Calculated properties

DFT (LDA) predicts that the In$_4$Se$_3$(100) surface (space group Pnnm, orthorhombic) (thickness t = 12.1 Å) has an ionization potential (IP) of 4.52 eV.
PET-MAD-S 1.6 (machine-learned potential) predicts that WMo$_3$N$_4$ (space group P$\bar{6}$m2, hexagonal) has a G$_H$ of 158.3 GPa, an E$_{Hill}$ of 398.4 GPa, a c$_{11}$ of 458.8 GPa, a c$_{12}$ of 196.8 GPa, a c$_{13}$ of 153.9 GPa and a c$_{33}$ of 549.7 GPa.
MACE-MPA-0 (machine-learned potential) predicts that Sc2TiSiO7 (space group Cm) has a G$_H$ of 58.26 GPa, an E$_{Hill}$ of 153.2 GPa, a maximum zone-centre phonon frequency ω$_{max}$ of the modelled cell of 923.6 cm^-1, a formation energy referenced to the C2/m phases of Sc$_2$Si$_2$O$_7$ and Sc$_2$Ti$_2$O$_7$ of 11.66 meV per atom, a ν$_{VRH}$ of 0.314 and a longitudinal wave speed c$_L$ in a polycrystal of 8.056 km/s.
DFT (PBEsol) predicts that the (010) surface of B4N3P (space group Cm) (4.1 Å film) has a theoretical VBM–CBM gap of 1.56 eV.
DFT (PBE) gives the K$_3$Cl$_2$Br(001) surface (space group Immm, orthorhombic) (thickness t = 6.9 Å) an electron affinity χ of 1.56 eV.
DFT (LDA) predicts that BiSbI$_6$ (space group P312, trigonal) has a bulk elastic modulus of 18 GPa.
PET-OMat-S (machine-learned potential) gives GaVGe$_2$ (space group P3m1, trigonal) a cell volume per atom of 20.1 Å^3/atom.
DFT (PBE) gives the Au$_2$InSn(100) surface (space group Pmn2$_1$, orthorhombic) (thickness t = 4.0 Å) (remark: doubtful) a density of electronic states g(E) within roughly 0.2 eV on either side of the Fermi level of 0.340 states/eV per atom.
MACE-MPA-0 (machine-learned potential) predicts that the BaSrTiHfO$_6$(100) surface (space group I$\bar{4}$, tetragonal) (thickness t = 11.4 Å) has an E$_{surf}$ of 1.02 J m-2.
LAK predicts that the point defect O$_{\mathrm{N}}$ (next to 3 Ge) in Ge$_3$Si$_3$N$_8$ (space group P$\bar{6}$, hexagonal) (1/16 substitution) has a net spin magnetization integrated over the cell of 0.926 μB and a highest spin magnetic moment among all atomic sites of 0.112 μB.
DFT (PBE) gives MgNi4S8 (space group R-3m) a length of lattice vector a of 6.745 Å and a unit cell dimension c of 17.98 Å.
DFT (LDA) gives the YInN$_2$(001) surface (space group I4$_1$/amd, tetragonal) (thickness t = 7.0 Å) (remark: doubtful: it includes the strain energy of another functional's geometry) an E$_{surf}$ of 1.27 J m-2.